First-principles data

Compound & Space group & System & Functional & Remark & Calculated lowest direct bandgap [eV] & observed \\
\hline
orthorhombic ordered Ga0.2Al0.8N & Imm2 & - & DD-r²SCANH & - & 5.338 & - \\
orthorhombic CuBSSe & I2_12_12_1 & - & r²SCAN & - & 1.843 & - \\
triclinic Zn3HgW2O8 & P1 & -1.2% uniaxial strain along [001] & HSE06 & - & 2.001 & - \\
CaAl2P2 & R-3m & - & HSE06 & - & 2.398 & - \\
MgCu2Se2 & P-3m1 & - & GAM & - & 0.477 & - \\
monoclinic Sc2AlGaN4 & C2/m & +2.4% biaxial strain in the (001) plane & r²SCAN+D3(BJ)-ATM+SOC & - & 1.890 & - \\
trigonal Cd4Zn4S7Se & P3m1 & - & HSE06 & - & 1.774 & - \\
PdGeS4 & P2/m & - & rVV10 & doubtful: the gap is so narrow that the bands may be crossed or inverted & 0.578 & - \\
GaAl6As5P2 & R3m & - & r²SCAN & - & 2.013 & - \\
hexagonal RbLiS & P-6m2 & - & LMBJ & - & 4.788 & - \\
HgCd3Se4 & P-43m & - & DD-r²SCANH+SOC & - & 1.097 & - \\
RbHS & Cmcm & at 3 GPa & HSE06 & - & 4.414 & - \\
tetragonal BeZn2CdTe4 & P-42m & - & LDA & - & 1.405 & - \\
CsGeF3 & R3c & - & evGW0@PBEsol & - & 7.383 & - \\
orthorhombic Y2O3 & Pbcn & - & HSE06 & - & 5.988 & Y2O3 (Ia-3): band gap = 5.6 eV (approximate) \\
tetragonal AgGaGeO4 & I-4 & on the lattice of AgAlGeO4 & HSE06 & - & 3.288 & - \\